Calculated properties

HfCuSn (space group P63/mmc) by r2SCAN meta-GGA (remark: doubtful: the k-mesh, or the interpolation on it, may be too coarse) -> density of states within about 0.2 eV of the Fermi level 0.326 states/eV per atom
Ru3CuAl2 (space group P3m1, No. 156) by DFT (PBEsol) -> density of states within about 0.2 eV of the Fermi level 0.865 states/eV per atom, shear modulus (Hill average) 89.52 GPa, Young's modulus (Hill average) 235.4 GPa, elastic constant C11 357.0 GPa, elastic constant C12 160.5 GPa, elastic constant C13 115.0 GPa
FePd2Au (space group R-3m, No. 166) by vdW-DF-cx -> density of states within about 0.2 eV of the Fermi level 0.635 states/eV per atom, mean Fermi velocity 4.980 10⁵ m/s, spin polarisation near the Fermi level -55.77 %, largest spin moment on one atom 2.975 μB
Ni3Pt4Cu (space group P4/mmm, No. 123) by optB88-vdW -> density of states within about 0.2 eV of the Fermi level 1.429 states/eV per atom, spin polarisation near the Fermi level -38.76 %, largest spin moment on one atom 0.639 μB
Co5Pd2Ni (space group R3m) by WC (remark: doubtful: the average over energy may be far from the value at the Fermi level itself, and can even change the other way) -> density of states within about 0.2 eV of the Fermi level 1.087 states/eV per atom
CsCl-type MnPd, under biaxial strain of +1.2% in the (001) plane by OFR2 (remark: not the ground state) -> density of states within about 0.2 eV of the Fermi level 0.442 states/eV per atom, mean Fermi velocity 5.921 10⁵ m/s, spin polarisation near the Fermi level -42.69 %, largest spin moment on one atom 3.996 μB, mean in-plane stress, positive in tension -1.469 GPa; vs lab value: unstrained MnPd (P4/mmm): ordered moment = 4.4 μB (for Mn, neutron diffraction)
YRh2GaSn (space group P4/nmm, No. 129) by MVS -> density of states within about 0.2 eV of the Fermi level 0.674 states/eV per atom
Au3Cd (space group I4/mmm, No. 139) by DFT-LDA -> density of states within about 0.2 eV of the Fermi level 0.297 states/eV per atom, mean Fermi velocity 12.82 10⁵ m/s
HfZrVS6 (space group R3, No. 146) by rev-vdW-DF2 -> density of states within about 0.2 eV of the Fermi level 0.518 states/eV per atom, spin polarisation near the Fermi level 96.93 %, largest spin moment on one atom 1.008 μB
CuNiO2 (space group I4_122, No. 98), (100) plane strained biaxially by +3%, remaining dimensions unchanged by r2SCAN meta-GGA -> density of states within about 0.2 eV of the Fermi level 0.670 states/eV per atom, mean in-plane stress, positive in tension 12.33 GPa
Sn2PSe2 (space group R-3m), -1.6% uniaxial strain along [11-20] by r2SCAN+D3(BJ) -> density of states within about 0.2 eV of the Fermi level 0.221 states/eV per atom, energy relative to the unstrained cell 2.058 meV/atom, uniaxial stress, positive in tension -1.783 GPa
HfVS2Se2 (space group P-3m1, No. 164) by r2SCAN+SOC -> density of states within about 0.2 eV of the Fermi level 0.296 states/eV per atom, largest spin moment on one atom 1.436 μB, largest orbital moment on one atom, in size 0.037 μB
MgPt4PdSb (space group P4/mmm, No. 123), under biaxial strain of -1.5% in the (001) plane by rev-vdW-DF2 -> density of states within about 0.2 eV of the Fermi level 0.364 states/eV per atom
Hf2VS6 (space group R-3, No. 148) by rev-vdW-DF2 (remark: doubtful) -> density of states within about 0.2 eV of the Fermi level 0.501 states/eV per atom
ZrZn2 (space group Fd-3m, No. 227), keeping the ZrCo2 lattice by DFT (PBEsol) -> density of states within about 0.2 eV of the Fermi level 0.993 states/eV per atom
ScCu2GeP (space group I4mm) by HSE06 hybrid DFT -> density of states within about 0.2 eV of the Fermi level 0.422 states/eV per atom
ZrPdSi (space group P63mc) by SCAN -> density of states within about 0.2 eV of the Fermi level 0.248 states/eV per atom
Hf5Bi4 (space group I4/m, No. 87), under biaxial strain of -1.6% in the (001) plane by HSE06 hybrid DFT -> density of states within about 0.2 eV of the Fermi level 0.829 states/eV per atom, energy relative to the unstrained cell 5.129 meV/atom, mean in-plane stress, positive in tension -1.724 GPa
Cu3Pd3In2SnSb (space group Pm, No. 6), under biaxial strain of +1.5% in the (001) plane by r2SCAN meta-GGA -> density of states within about 0.2 eV of the Fermi level 0.271 states/eV per atom, mean in-plane stress, positive in tension 2.603 GPa
Nb3WMo4 (space group P4/mmm, No. 123) by rMS-RPBEl -> density of states within about 0.2 eV of the Fermi level 0.519 states/eV per atom
YCuO3 (space group R-3c, No. 167), under biaxial strain of +1.6% in the (0001) plane by MS-PBEl -> density of states within about 0.2 eV of the Fermi level 0.243 states/eV per atom
Sr3C (space group Cmme), at 2 GPa by r2SCAN meta-GGA -> density of states within about 0.2 eV of the Fermi level 0.976 states/eV per atom
CuIn8 (space group I4/mmm, No. 139), 2 GPa by r2SCAN meta-GGA -> density of states within about 0.2 eV of the Fermi level 0.387 states/eV per atom
Co2Al3Ni3 (space group Pm, No. 6), keeping the Co2Pd3Ni3 lattice by HSE06 hybrid DFT -> density of states within about 0.2 eV of the Fermi level 0.238 states/eV per atom, spin polarisation near the Fermi level 17.83 %, largest spin moment on one atom 1.896 μB